{"compound": "ordered SnSe₁.₅S₀.₅", "space_group": "P1̄, no. 2", "system": "conduction-band electrons", "method": "r2SCAN+SOC", "remark": "The undoped crystal's own electrons and holes change the coefficient by 10 μV/K or more up to 10¹⁸ per cm³ at 600 K and up to 10¹⁹ at 900 K, and the second set's often at heavier doping and lower temperature too. Those values hang on the gap, and on giving electrons and holes the same relaxation time. r2SCAN usually makes a gap too narrow. HSE06 gives these bands a gap of 1.06 eV", "thermopower at 900 K for a doping level of 1e+18 cm⁻³ [μV/K]": -323, "thermopower at 900 K for a doping level of 1e+19 cm⁻³ [μV/K]": -378, "thermopower at 900 K for a doping level of 1e+20 cm⁻³ [μV/K]": -221, "thermopower at 900 K for a doping level of 1e+21 cm⁻³ [μV/K]": -72}